Simulation summary

| crystal | space group | system | method | remark | result |
|---|---|---|---|---|---|
| TaNbCN | P3m1 | B on the C site, sublattice concentration 1/9 | PBEsol | - | mean density of states in a window of roughly ±0.4 eV centred on EF 0.385 states/eV per atom |
| Nb4Zn3Al6Si3 | Pmm2 | - | PW91 | - | mean density of states in a window of roughly ±0.4 eV centred on EF 0.270 states/eV per atom |
| CuAl3 | C2/m | Ga substituting for Al (next to 8 Al and 4 Cu), 3.33% Ga | r2SCAN | - | mean density of states in a window of roughly ±0.4 eV centred on EF 0.331 states/eV per atom |
| Si4GeC3 | P-43m | N on the Ge site, sublattice concentration 1/4 | r²SCAN+rVV10 | - | mean density of states in a window of roughly ±0.4 eV centred on EF 0.044 states/eV per atom |
| Zr3Se4Te2 | P3m1 | neutral Se vacancy (site 3 of 4), 36 atoms per supercell | rVV10 | doubtful | mean density of states in a window of roughly ±0.4 eV centred on EF 0.323 states/eV per atom |
| Li3Mg3Ag2 | Amm2 | - | r2SCAN | - | mean density of states in a window of roughly ±0.4 eV centred on EF 0.320 states/eV per atom |
| TiNbSiGe | Cm | Mn substituting for Ti, 1 in 8 | r2SCAN | - | mean density of states in a window of roughly ±0.4 eV centred on EF 0.445 states/eV per atom; spin polarisation near the Fermi level 2.53 %; net spin magnetic moment per cell 3.407 Bohr magnetons; largest on-site spin moment 3.310 Bohr magnetons |
| HfZrN2 | P3m1 | - | PBE | - | mean density of states in a window of roughly ±0.4 eV centred on EF 0.263 states/eV per atom |
| zirconium carbide | Immm | - | PBE | - | mean density of states in a window of roughly ±0.4 eV centred on EF 0.161 states/eV per atom |
| PtCuAl4 | R-3m | neutral Pt antisite on the Al site (10-fold site), 24 atoms per supercell | optB88-vdW | - | mean density of states in a window of roughly ±0.4 eV centred on EF 0.355 states/eV per atom |
| Ti2CdPb | I4/mmm | - | PBE | - | mean density of states in a window of roughly ±0.4 eV centred on EF 0.926 states/eV per atom |
| A15 Zr3Sn | Pm-3n | neutral Zr-on-Sn antisite, 32-atom cell | r²SCAN+rVV10 | - | mean density of states in a window of roughly ±0.4 eV centred on EF 1.100 states/eV per atom |
| RuCuAl2 | Cmmm | - | PBEsol | - | mean density of states in a window of roughly ±0.4 eV centred on EF 0.309 states/eV per atom |
| Zr3CN2 | P-3m1 | Ta on the Zr site (next to 6 N), Ta doping level: 8.33% | PBE | - | mean density of states in a window of roughly ±0.4 eV centred on EF 0.306 states/eV per atom |
| InGaPSb | P3m1 | Ge on the In site, sublattice concentration 1/9 | PBEsol | - | mean density of states in a window of roughly ±0.4 eV centred on EF 0.205 states/eV per atom |
| Cu3Sn | P63/mmc | Fe substituting for Cu, 1 in 18 | r2SCAN | - | mean density of states in a window of roughly ±0.4 eV centred on EF 0.286 states/eV per atom; spin polarisation near the Fermi level -13.10 %; net spin magnetic moment per cell 2.949 Bohr magnetons; largest on-site spin moment 2.744 Bohr magnetons |
| HfNbC2 | R-3m | - | LDA | - | mean density of states in a window of roughly ±0.4 eV centred on EF 0.307 states/eV per atom |
| CuGaGe2O6 | R3 | In on the Ge site (site 1 of 2), sublattice concentration 1/8 | r²SCAN+SOC | - | mean density of states in a window of roughly ±0.4 eV centred on EF 0.170 states/eV per atom |
| CdO | Fm-3m | - | PBE | doubtful | mean density of states in a window of roughly ±0.4 eV centred on EF 0.049 states/eV per atom |
| tantalum nitride | P63/mmc | neutral Ta vacancy, 36 atoms per supercell | PBE | - | mean density of states in a window of roughly ±0.4 eV centred on EF 0.235 states/eV per atom |
| NbW2 | P-3m1 | - | SCAN | - | mean density of states in a window of roughly ±0.4 eV centred on EF 0.464 states/eV per atom |
| Fe2Co3Ni3 | P-4m2 | - | LDA | doubtful | mean density of states in a window of roughly ±0.4 eV centred on EF 0.994 states/eV per atom |
| ScTaC2 | P63/mmc | neutral Ta antisite on the Sc site, 32 atoms per supercell | PBEsol | - | mean density of states in a window of roughly ±0.4 eV centred on EF 0.292 states/eV per atom |
| ordered Hf0.5Ti0.5N | P4/mmm | neutral Hf vacancy, 32 atoms per supercell | PBEsol | - | mean density of states in a window of roughly ±0.4 eV centred on EF 0.371 states/eV per atom |